{"compound": "the reaction AlH3* + CuCl* → AlH3Cl* + Cu* on Al/Cu-terminated θ-CuAl2(101)", "method": "rev-vdW-DF2", "r(Cu···Cl) of the scissile bond in the transition structure [angstrom]": 3.15, "Al-Cl bond length in the transition state (forming bond) [angstrom]": 2.58, "imaginary frequency of the transition state (magnitude, rigid slab) [cm⁻¹]": 35, "net Bader charge of the adsorbate at the transition state [e]": -2.08, "ZPE correction to the forward barrier [eV]": -0.01}